Relaxed structures from a DFT study of an ordered monolayer of the amine C10H6F17N (R-NH2 → RNH2*, R = 1H,1H,2H,2H-perfluorodecyl) on bare rutile TiO2(110)

They can include metastable forms, forms that only their symmetry keeps from distorting, and reference structures, such as a clean host or a free molecule. Many lattices were held, and may come from another functional. Learned potentials proposed many of the starting structures, and made any amorphous part.

A slab (20 C, 34 F, 18 H, 2 N, 39 O and 18 Ti atoms), relaxed in rev-vdW-DF2 with the first 27 atoms held:
131
Lattice="7.142 5.2301 0 -3.8299 5.23 0 0 0 42" pbc="T T F"
H -3.136 5.734 1
H -0.756 7.477 1
H 1.625 9.221 1
H -0.01 4.998 1.433
H 2.371 6.741 1.433
O -1.346 6.812 1.391
H 4.751 8.485 1.433
O 1.035 8.555 1.391
O 3.415 10.299 1.391
O -1.915 2.615 2.001
O 0.466 4.358 2.001
O 2.846 6.102 2.001
Ti 0 0 3.27
Ti 2.381 1.743 3.27
O 0.441 1.895 3.27
Ti -0.725 3.487 3.27
Ti 4.761 3.487 3.27
O 2.821 3.639 3.27
O -1.89 5.078 3.27
Ti 1.656 5.23 3.27
O 5.202 5.382 3.27
O 0.491 6.821 3.27
Ti 4.037 6.973 3.27
O 2.871 8.565 3.27
O -1.915 2.615 4.538
O 0.466 4.358 4.538
O 2.846 6.102 4.538
O -3.776 5.22 5.324
O -1.438 6.928 5.325
O 0.965 8.685 5.301
O 2.431 4.175 6.526
O 4.82 5.922 6.528
Ti -0.255 7.804 6.464
Ti 2.178 9.583 6.46
O 0.056 2.435 6.551
O -1.459 4.501 6.609
Ti -2.61 6.081 6.609
O 0.923 6.248 6.598
O 3.3 7.988 6.598
Ti -1.887 2.587 6.685
Ti 0.492 4.332 6.664
Ti 2.878 6.072 6.664
O 4.751 3.511 7.814
O 2.397 1.758 7.907
O 3.311 10.45 7.901
O -1.847 2.541 8.564
O 0.523 4.288 8.557
O 2.921 6.017 8.551
Ti 0.949 8.682 9.586
Ti 2.371 1.739 9.812
O 2.87 8.498 9.833
Ti 3.344 10.363 9.8
O -1.856 5.067 9.927
O 0.545 6.837 9.906
Ti -0.678 3.456 9.995
O 2.894 3.594 10.008
Ti 1.685 5.223 9.981
Ti 4.089 6.899 10.01
O 0.484 1.812 10.07
O 5.259 5.282 10.053
O -1.905 2.614 11.142
O 0.468 4.379 11.113
O 2.865 6.093 11.127
H -2.791 4.062 11.957
H -0.089 6.866 12.052
N -1.111 6.954 12.104
H 2.024 8.403 12.079
N 3.507 9.889 12.051
H 2.303 3.779 12.322
H -3.393 5.492 12.592
H -1.386 6.079 12.56
C 2.481 9.119 12.781
C 2.383 2.897 12.964
H 0.252 2.354 13.113
H 5.534 4.584 13.133
H 3.754 7.525 13.547
C 1.069 2.756 13.739
H 3.193 3.081 13.682
C 3.089 8.31 13.946
F 1.288 6.748 13.997
H 0.747 3.758 14.068
F -2.13 5.853 14.601
H 3.674 8.965 14.61
C 2 7.66 14.769
C 1.277 1.909 14.978
F 6.277 6.154 15.233
F 1.097 8.627 15.175
F 3.17 5.78 15.625
F 2.287 2.444 15.739
C 0.04 1.709 15.91
C 2.492 6.896 16.043
F -0.543 2.925 16.134
F 0.477 5.675 16.349
F 3.37 7.711 16.706
C 1.357 6.465 17.041
F -2.688 5.164 17.052
C 0.397 1.056 17.297
F 5.508 5.045 17.532
F 0.715 7.588 17.47
F 2.385 4.495 17.913
F 1.158 1.953 17.985
C 6.334 5.886 18.218
C 1.826 5.672 18.315
F 5.649 7.024 18.531
F -0.282 4.611 18.683
F 2.771 6.414 18.965
F 3.525 9.2 19.206
C 0.656 5.364 19.33
C 6.786 5.162 19.547
F 0.087 6.541 19.719
F 4.665 4.139 19.933
F 0.578 0.704 20.175
F 1.699 3.429 20.279
C 1.096 4.6 20.631
C 5.626 4.877 20.566
F -0.982 3.46 20.972
F 5.084 6.064 20.964
F 1.997 5.375 21.308
F 2.75 8.11 21.488
C -0.085 4.269 21.61
C 2.246 9.325 21.85
F -0.714 5.423 21.975
F 3.947 3.086 22.344
F 3.219 10.035 22.492
F 0.962 2.372 22.666
C 0.337 3.539 22.929
C 4.936 3.828 22.89
F 4.416 4.984 23.354
F -0.784 3.277 23.641
F 1.151 4.317 23.676
F 1.635 8.373 23.929

A slab (20 C, 34 F, 18 H, 2 N, 39 O and 18 Ti atoms), relaxed in rev-vdW-DF2 with the first 27 atoms held:
131
Lattice="7.142 5.2301 0 -3.8299 5.23 0 0 0 42" pbc="T T F"
H -3.136 5.734 1
H -0.756 7.477 1
H 1.625 9.221 1
H -0.01 4.998 1.433
H 2.371 6.741 1.433
O -1.346 6.812 1.391
H 4.751 8.485 1.433
O 1.035 8.555 1.391
O 3.415 10.299 1.391
O -1.915 2.615 2.001
O 0.466 4.358 2.001
O 2.846 6.102 2.001
Ti 0 0 3.27
Ti 2.381 1.743 3.27
O 0.441 1.895 3.27
Ti -0.725 3.487 3.27
Ti 4.761 3.487 3.27
O 2.821 3.639 3.27
O -1.89 5.078 3.27
Ti 1.656 5.23 3.27
O 5.202 5.382 3.27
O 0.491 6.821 3.27
Ti 4.037 6.973 3.27
O 2.871 8.565 3.27
O -1.915 2.615 4.538
O 0.466 4.358 4.538
O 2.846 6.102 4.538
O -3.818 5.223 5.33
O -1.447 6.956 5.313
O 0.966 8.726 5.317
Ti -0.237 7.841 6.427
Ti -2.649 6.076 6.536
O 0.049 2.448 6.578
O 2.427 4.187 6.565
O -1.466 4.519 6.574
O 4.806 5.93 6.583
O 0.909 6.26 6.563
O 3.288 8.001 6.577
Ti 2.166 9.601 6.557
Ti -1.903 2.61 6.685
Ti 0.48 4.353 6.686
Ti 2.857 6.094 6.687
O -3.806 5.222 7.905
O -1.421 6.976 7.859
O 0.933 8.694 7.873
O -1.908 2.626 8.558
O 0.481 4.366 8.571
O 2.843 6.098 8.565
Ti 2.387 1.757 9.647
Ti 4.763 3.488 9.673
Ti -3.794 5.189 9.856
O 5.214 5.338 9.947
O 0.499 1.88 9.975
Ti -0.692 3.474 10.02
O 2.852 3.606 10.008
O -1.878 5.12 10.014
Ti 1.646 5.243 10.046
O 0.469 6.856 10.028
Ti 4.053 6.95 10.001
O 2.844 8.57 9.998
O -1.884 2.577 11.115
O 2.868 6.1 11.146
O 0.475 4.351 11.151
N 6.955 5.313 12.077
H -0.515 1.052 12.196
H 3.594 4.677 12.348
H 6.132 4.722 12.308
H -0.443 7.421 12.26
H -1.946 5.005 12.466
N 4.162 4.026 12.911
C -2.898 5.025 13.02
H 3.835 8.114 12.967
C 3.39 2.794 13.181
H 2.333 3.006 13.437
C 4.001 8.91 13.709
H 4.314 4.516 13.801
H -2.842 5.822 13.778
F -1.049 2.478 13.938
H 0.037 6.098 14.079
C 0.207 7.167 14.275
H 1.3 7.317 14.282
H 3.097 8.993 14.335
C -1.988 3.251 14.606
F -1.308 4.345 15.092
F 3.86 6.643 15.327
F 2.14 1.892 15.71
C -0.349 7.464 15.653
C 4.642 7.665 15.825
F 3.541 3.593 15.927
F 6.216 5.912 16.181
F 0.819 5.494 16.329
F 3.847 8.514 16.541
C 0.414 6.716 16.8
C 5.708 7.031 16.789
F -0.418 2.684 16.989
F 1.535 7.447 17.081
F -1.333 5.528 17.88
F 3.944 5.939 17.966
C -0.387 6.481 18.125
C 5.089 6.653 18.187
F 2.821 2.416 18.48
F 6.292 4.625 18.529
F 4.779 7.819 18.822
F 1.324 4.998 18.899
C 6.013 5.814 19.135
F 0.035 1.276 19.324
C 0.525 6.025 19.325
F 1.31 7.084 19.676
F -1.144 4.583 20.274
F 4.297 4.683 20.34
C 5.371 5.504 20.539
C -0.234 5.54 20.611
F 3.115 8.97 20.969
F -0.893 6.609 21.148
F 4.94 6.664 21.114
F 1.11 3.68 21.266
C 6.347 4.817 21.553
C 0.719 4.916 21.699
F 1.828 5.698 21.845
F 0.165 0.487 21.912
F 0.951 8.557 22.616
C 5.665 4.315 22.87
F -1.19 4.201 22.962
C 0.05 4.754 23.106
F 5.026 5.327 23.498
F 0.827 2.558 23.712
F -0.077 5.984 23.681
F 2.797 9.062 23.69
C 0.856 3.85 24.098
F 2.143 4.257 24.178
F 0.293 3.945 25.324

A slab (20 C, 34 F, 18 H, 2 N, 39 O and 18 Ti atoms), relaxed in rev-vdW-DF2 with the first 27 atoms held:
131
Lattice="7.142 5.2301 0 -3.8299 5.23 0 0 0 42" pbc="T T F"
H -3.136 5.734 1
H -0.756 7.477 1
H 1.625 9.221 1
H -0.01 4.998 1.433
H 2.371 6.741 1.433
O -1.346 6.812 1.391
H 4.751 8.485 1.433
O 1.035 8.555 1.391
O 3.415 10.299 1.391
O -1.915 2.615 2.001
O 0.466 4.358 2.001
O 2.846 6.102 2.001
Ti 0 0 3.27
Ti 2.381 1.743 3.27
O 0.441 1.895 3.27
Ti -0.725 3.487 3.27
Ti 4.761 3.487 3.27
O 2.821 3.639 3.27
O -1.89 5.078 3.27
Ti 1.656 5.23 3.27
O 5.202 5.382 3.27
O 0.491 6.821 3.27
Ti 4.037 6.973 3.27
O 2.871 8.565 3.27
O -1.915 2.615 4.538
O 0.466 4.358 4.538
O 2.846 6.102 4.538
O -3.8 5.248 5.323
O -1.459 6.96 5.323
O 0.944 8.721 5.303
Ti 3.56 2.606 6.456
Ti 5.987 4.385 6.468
Ti 1.197 0.88 6.598
O 0.041 2.452 6.598
O 2.423 4.195 6.582
O -1.473 4.519 6.569
O 4.803 5.937 6.583
O 0.906 6.263 6.552
O 3.289 8.007 6.553
Ti -1.913 2.623 6.683
Ti 0.467 4.368 6.683
Ti 2.848 6.109 6.674
O 0.96 8.692 7.822
O -1.416 6.968 7.894
O 3.323 10.437 7.897
O -1.933 2.651 8.57
O 0.442 4.395 8.57
O 2.82 6.141 8.562
Ti 4.77 3.506 9.597
Ti 2.4 1.788 9.78
Ti -3.808 5.218 9.798
O 0.45 1.886 9.928
O 2.859 3.658 9.892
O 5.182 5.346 9.911
Ti -0.734 3.49 10.007
O -1.907 5.124 10.049
Ti 1.639 5.258 10.015
O 0.486 6.888 10.026
Ti 4.021 6.963 10.01
O 2.835 8.589 10.006
O 0.48 4.337 11.143
O 2.857 6.084 11.142
O 5.25 7.8 11.149
H 6.158 6.213 11.995
N 2.29 2.004 12.068
H 1.297 2.259 12.089
N 6.831 5.426 12.055
H 3.488 3.731 12.224
H 2.055 8.773 12.27
H -1.413 6.287 12.44
H 0.505 0.578 12.534
C 3.034 2.984 12.895
C 2.451 9.577 12.908
H 1.383 4.325 13.231
H 4.285 8.429 13.221
H 0.014 7.691 13.423
H 5.461 4.747 13.525
C 2.133 3.788 13.839
C 3.545 8.997 13.813
F 0.452 2.131 14.329
F 2.299 7.016 14.256
H -3.077 4.579 14.351
H 2.736 4.55 14.356
C 1.337 3.053 14.899
C 2.921 8.099 14.858
F -1.107 6.403 15.28
F 4.674 6.562 15.328
F 1.934 8.794 15.532
F 0.553 3.967 15.561
C 2.201 2.269 15.938
C 3.917 7.54 15.928
F 3.233 3.084 16.303
F -2.386 3.32 16.31
F 2.268 6.068 16.807
F 0.5 0.894 16.866
C 1.485 1.768 17.24
C 3.227 6.958 17.213
F 4.695 5.122 17.614
F -0.754 5.256 17.665
F 0.917 2.838 17.863
F 2.626 7.988 17.871
C 4.186 6.229 18.223
C -1.383 6.299 18.276
F 5.213 7.077 18.533
F -0.448 7.218 18.659
F -3.014 4.817 19.192
F 2.435 4.969 19.239
C -2.098 5.758 19.567
C 3.479 5.791 19.562
F -0.554 4.002 20.041
F 4.975 3.962 19.97
F 1.081 1.564 20.17
F 2.992 6.9 20.185
C 4.409 5.041 20.582
C -1.122 5.102 20.614
F -0.136 5.993 20.933
F 5.401 5.899 20.971
F 2.73 3.608 21.506
F 4.325 9.012 21.669
C 3.67 4.531 21.868
C -1.809 4.659 21.951
F 1.43 8.032 22.407
F -0.314 2.837 22.46
F 3.05 5.578 22.483
F -2.332 5.753 22.576
C 4.596 3.853 22.934
C -0.855 3.96 22.977
F 5.489 4.734 23.433
F 0.139 4.792 23.357
F 3.815 3.408 23.946
F -1.583 3.627 24.067

A slab (10 C, 17 F, 10 H, 1 N, 26 O and 12 Ti atoms), relaxed in rev-vdW-DF2 with the first 18 atoms held:
76
Lattice="-6.2106 3.4867 0 -4.7614 -3.4867 0 0 0 42" pbc="T T F"
H -10.278 0.504 1
H -7.898 2.247 1
H -7.152 -0.232 1.433
H -4.771 1.511 1.433
O -8.488 1.582 1.391
O -6.107 3.325 1.391
O -6.676 -0.872 2.001
O -4.296 0.872 2.001
Ti -2.381 -1.743 3.27
O -4.321 -1.591 3.27
O -9.032 -0.152 3.27
Ti -5.486 0 3.27
Ti 0 0 3.27
O -1.94 0.152 3.27
O -6.651 1.591 3.27
Ti -3.105 1.743 3.27
O -6.676 -0.872 4.538
O -4.296 0.872 4.538
O -8.56 1.717 5.324
O -6.182 3.462 5.314
O -4.707 -1.051 6.543
O -2.327 0.691 6.545
Ti -9.765 0.835 6.507
Ti -7.357 2.603 6.507
O -8.602 -0.724 6.599
O -6.224 1.018 6.599
Ti -6.648 -0.894 6.679
Ti -4.264 0.84 6.685
O -2.383 -1.729 7.853
O -10.959 0 7.902
O -6.615 -0.931 8.56
O -4.241 0.809 8.563
Ti -8.563 1.708 9.639
Ti -6.207 3.456 9.816
O -8.985 -0.137 9.933
O -6.658 1.564 9.928
Ti -7.827 -1.749 9.991
Ti -5.436 -0.035 10.037
O -1.899 0.075 10.039
O -4.238 -1.645 10.067
O -6.646 -0.899 11.127
O -4.287 0.909 11.137
H -5.116 2.595 12.052
N -5.958 3.192 12.081
H -7.312 1.626 12.412
H -4.242 -2.879 12.49
H -2.327 0.451 12.475
C -6.946 2.513 12.957
C -1.924 -0.092 13.342
H -2.731 -0.731 13.734
F -7.962 -0.923 13.832
H -6.451 2.127 13.865
F -5.371 -1.687 14.013
C -6.357 -2.575 14.428
C -7.599 -1.735 14.878
F -3.864 0.875 15.11
F -1.092 0.267 15.542
F -8.95 0.872 15.53
F -6.372 0.015 15.924
C -7.41 -0.843 16.154
C -8.674 0.002 16.555
F -4.965 2.638 16.708
F -7.097 -1.653 17.207
F -3.894 -0.977 17.272
F -7.472 1.709 17.705
C -8.508 0.839 17.878
C -3.574 -1.831 18.29
F -4.605 -2.703 18.482
F -8.211 -0.014 18.902
F -5.032 0.713 19.043
F -2.396 -0.09 19.444
C -3.413 -0.984 19.6
C -4.685 -0.168 20.009
F -5.73 -0.986 20.254
F -3.119 -1.815 20.642
F -4.401 0.523 21.137
